Simulation summary

At the DFT (PBEsol) level, Co5GaAl4 (space group P4/mmm) shows a DOS within ~0.2 eV of EF of 0.502 states/eV per atom.